{"formula": "AgAl", "sg": "P-6m2, #187", "case": "under uniaxial strain of +0.8% in the [0001] direction", "xc": "DFT (PBEsol)", "calculated energy gap [eV]": 0.00}
{"formula": "BrIMg", "sg": "P3m1, #156", "case": "under uniaxial strain of -1.6% in the [11-20] direction", "xc": "PBE+D3(BJ)", "remark": "without LO-TO splitting", "highest phonon wavenumber at q = 0 (without LO–TO splitting) [1/cm]": 283}
{"formula": "MgTe2Zn", "sg": "P3m1, #156", "case": "(0001)-plane biaxial strain: +1%", "xc": "PET-OMat-S (machine-learned potential)", "E_strain [meV per atom]": 1.375, "average of the two in-plane principal stresses (tension taken as positive) [GPa]": 0.686}
{"formula": "Ca2NiH4", "sg": "Cmmm", "xc": "PET-OMat-S (machine-learned potential)", "remark": "without LO-TO splitting", "highest phonon wavenumber at q = 0 (without LO–TO splitting) [1/cm]": 1466}
{"formula": "O4TiZr", "sg": "P2_1/m, #11", "xc": "DFT (PBEsol)", "lattice parameter along the a axis [Å]": 5.275, "lattice parameter b [Å]": 3.379, "unit-cell edge length c [Å]": 7.425, "D_calc [g/cc]": 5.248, "average nearest-neighbor distance [Å]": 1.977, "conventional unit cell angle β [deg]": 103.8, "expt.": "O4TiZr (orthorhombic, Pbcn): density 5.15 g/cm³ (theoretical density from unit cell)"}
{"formula": "Au2BaSe4Zr", "sg": "Imm2, #44", "xc": "DFT (PBE)", "D_calc [g/cc]": 6.122, "average nearest-neighbor distance [Å]": 2.669, "lattice parameter along the a axis [Å]": 5.213, "lattice parameter b [Å]": 5.403, "unit-cell edge length c [Å]": 18.07, "⟨d⟩ from the Ba site to its 5 NNs [Å]": 3.313}
{"formula": "SeZn", "case": "under uniaxial strain of +2.4% in the [110] direction", "xc": "DFT (PBEsol)", "D_calc [g/cc]": 5.301, "average nearest-neighbor distance [Å]": 2.443, "minimum distance from Se to its nearest neighbors [Å]": 2.443, "maximum first-shell Se–neighbour separation r_max [Å]": 2.456, "mean lateral strain ε_lat [%]": -0.720, "expt.": "unstrained SeZn (cubic, F-43m): density 5.26 g/cm³"}
{"formula": "Co4Fe3Ni5", "sg": "Pmm2, #25", "case": "[001], [010] shear strain component = +3.6%", "xc": "EAM (force field)", "E_strain [meV per atom]": 4.848, "stress in shear [GPa]": 3.886}
{"formula": "B3 BeS", "case": "-3% strain along [001], no Poisson relaxation", "xc": "DFT (r2SCAN)", "average electron effective mass [m0]": 0.37}
{"formula": "S2SeTeZn4", "sg": "P3m1, #156", "case": "20% unlike-species pairs, P3m1 ordering", "xc": "DFT (PBE)", "V/N [Å3/atom]": 23.3}
{"formula": "VSnS4", "sg": "Cmmm", "case": "at 1.5 GPa", "xc": "AM05", "V/N [Å3/atom]": 20.3}
{"formula": "δ-NW", "sg": "P-6m2, #187", "case": "(0001)-plane biaxial strain: -1.5%", "xc": "PW91", "calculated energy gap [eV]": 0.00}
{"formula": "AlGaO3", "sg": "Cm, #8", "case": "under uniaxial strain of +1% in the [010] direction", "xc": "DFT (PBE)", "harmonic mean of the directional hole effective masses [m0]": 3.617, "E_strain [meV per atom]": 0.833, "tension-positive uniaxial stress [GPa]": 2.789}
{"formula": "Co2MnPd", "sg": "P4mm, #99", "xc": "optB88-vdW", "net magnetization [μ_B/atom]": 1.71}
{"formula": "TiSnTe4", "sg": "Imma", "xc": "DFT (PBEsol)", "D_calc [g/cc]": 6.369, "average nearest-neighbor distance [Å]": 2.791, "lattice parameter along the a axis [Å]": 7.580, "lattice parameter b [Å]": 8.085, "unit-cell edge length c [Å]": 11.52, "⟨d⟩ from the Te site to its 3 NNs [Å]": 2.860}
{"formula": "VCo3N", "sg": "Pm-3m", "case": "+1.5% biaxial strain in the (001) plane", "xc": "DFT (PBEsol)", "average DOS within approximately ±0.2 eV of the Fermi level [states/eV per atom]": 1.152, "spin polarization ratio near the Fermi energy [%]": 35.97, "largest single-site spin moment (m_max) [μB]": 1.295}